DFT results

1. Ti_Si near the interface of SiO2 with the polar (0001) and (000-1) faces of 4H-SiC, site bound to 4 C in 4H-SiC, 1.3 Å from interface 2, where its (000-1) carbon face meets SiO2: r2SCAN (remark: one site in one model; a metastable level in HSE06; includes a wider rearrangement of the stack; its depth differs with its charge) (-1/-2) charge transition level above the VBM of 4H-SiC 1.65 eV